First-principles data

## Al5Sb3Te3 (010) surface [No. 8], slab: large
the study of adsorption in HSE06 (starting from r2SCAN+rVV10's structures) results
adsorption energy of H by HSE06: 0.49 eV

## Fe4Co5 [No. 139]
DFT (PBEsol) results
density: 8.75 g/cm³
energy above competing phases: 36 meV/atom
states at Fermi level: 0.88 per eV per atom

## MnBe2Si [No. 119]
r2SCAN meta-GGA results
density: 4.31 g/cm³
energy above competing phases: -44 meV/atom
cohesive energy: 4.12 eV/atom
states at Fermi level: 0.16 per eV per atom

## calcium indium oxide [No. 227]
HSE06 hybrid DFT results
calculated band gap: 3.56 eV
experimental value: CaIn2O4 (Pnma): band gap 3.2 eV (powder, approximate, RuO2-loaded photocatalyst)

## Ta2Mn3Ir [No. 166]
r2SCAN meta-GGA results
formation energy: -0.30 eV per atom

## SC16 gallium monoarsenide [No. 205]
r2SCAN meta-GGA results
magnetic moment: 0.00 μB per atom

## TcBe4Cd3Sn8P16 [No. 82]
r2SCAN meta-GGA results
remark: the magnetic order is undecided
magnetic moment: 0.02 μB per atom

## NaFeTi3O8 [Cm], (010) surface
r2SCAN meta-GGA results
adsorption energy of whole CH4 in r2SCAN: -0.18 eV

## CeSn3O8 [No. 71]
HSE06 hybrid DFT results
calculated band gap: 3.34 eV

## ilmenite-type magnesium metastannate, Li replacing Mg
r2SCAN, against HSE06's band edges results
defect's deepest level, from the nearer band edge: 1.41 eV
defect's acceptor level, above the valence-band top: 1.41 eV

## Nb2OF5 (310) surface [No. 139]
r2SCAN meta-GGA results
remark: perhaps lowered by a distortion
surface energy: 0.66 J/m²

## Pu2Pd2In [No. 127]
r2SCAN meta-GGA results
magnetic moment: 0.00 μB per atom

## Pb5Bi2S8 [No. 164]
G0W0@r2SCAN (with r2SCAN's spin-orbit coupling added) results
calculated least direct gap by G0W0 with spin-orbit coupling: 0.68 eV
calculated excess of the least direct gap over the band gap by G0W0 with spin-orbit coupling: 0.00 eV

## RbBiZnTe3 [No. 63]
HSE06+D3 results
calculated least direct gap: 1.13 eV
calculated band gap with spin-orbit coupling: 0.40 eV
density: 6.36 g/cm³
energy above competing phases: 3 meV/atom

## Sc3Ir5Si2 [No. 127]
r2SCAN+rVV10 results
shear modulus: 114 GPa
Young's modulus: 289 GPa

## Na2Sn(OH)6 [R-3]
the RPA on parting layers (on PBEsol's orbitals, with r2SCAN+rVV10's spacing and relaxation) results
exfoliation energy by the RPA: 18.1 meV/Å²

## Sr3AlAs3 [No. 64]
DFT (PBEsol) results
density: 4.36 g/cm³
energy above competing phases: -38 meV/atom
experimental value: Sr3AlAs3 (orthorhombic): density 4.29 g/cm³ (200 K, from X-ray cell)

## SrLaMnNbO6 [No. 7]
HSE06 hybrid DFT results
formation energy: -2.96 eV per atom

## Cu3MgFe2O8 [No. 12]
r2SCAN+U results
formation energy: -1.22 eV per atom

## Y12Sn5S28 [No. 1]
the study of doping limits (r2SCAN+rVV10, against HSE06's band edges) results
n-type doping limit below the conduction-band bottom: 0.61 eV
p-type doping limit above the valence-band top: 0.88 eV

## Sc4PtTe [P21/m]
r2SCAN meta-GGA results
remark: the magnetic order is undecided
largest atomic moment: 0.13 μB
magnetisation: 0.04 T
size of the spin polarisation at Fermi level: 1 %
lead of parallel spins over the best other order: 2 meV per magnetic atom

## Hf3Ru3SnAs2 (11-21) surface [No. 189]
r2SCAN meta-GGA results
surface energy: 1.69 J/m²

## rutile MoO2 [P42/mnm], (110) surface
r2SCAN+U+rVV10 results
work function: 4.71 eV
experimental value: MoO2 (P21/c): work function 5.9 eV (photoemission spectroscopy)

## pre-perovskite lead(II) titanate, Mn replacing Ti
r2SCAN, against HSE06's band edges results
defect's donor level, below the conduction-band bottom: 3.00 eV
defect's acceptor level, above the valence-band top: 2.20 eV
defect's deepest level, from the nearer band edge: 1.32 eV

## Ca5Ti2N6 [C2/c], (111) surface
r2SCAN meta-GGA results
surface energy: 1.14 J/m²

## PtSe [No. 131]
r2SCAN meta-GGA results
shear modulus: 25 GPa
Young's modulus: 71 GPa

## delafossite silver nickel oxide [No. 166]
r2SCAN meta-GGA results
formation energy: -0.80 eV per atom

## BaBe2N2 [No. 140], neutral vacant N site
r2SCAN+rVV10 results
change of the net moment by a vacancy: 0.00 μB

## YScZr8N10 [No. 83]
r2SCAN meta-GGA results
bulk modulus: 248 GPa

## Pd3Cu2 [No. 123]
r2SCAN meta-GGA results
remark: the magnetic order is undecided
largest atomic moment: 0.10 μB
magnetisation: 0.02 T
size of the spin polarisation at Fermi level: 21 %
lead of parallel spins over the best other order: 0.0 meV per magnetic atom

## Sc11Nb3O24 [No. 1]
r2SCAN+rVV10 results
density: 4.49 g/cm³
energy above competing phases: 4 meV/atom
cohesive energy: 7.23 eV/atom

## ordered Ga0.5Al0.5As0.5P0.5 [No. 160]
r2SCAN meta-GGA results
electronic permittivity by r2SCAN: 8.96